hexagonal BiKNaRb [P6₃mc, #186] by r²SCAN+rVV10 => electrons per atom (filled shells, Rb 4p) 6.0, band centre from the valence band top (filled shells, Rb 4p) -12.09 eV, electrons per atom (filled shells, K 3p) 6.0, band centre from the valence band top (filled shells, K 3p) -15.03 eV, electrons per atom (filled shells, Bi 6s) 1.8, band centre from the valence band top (filled shells, Bi 6s) -9.15 eV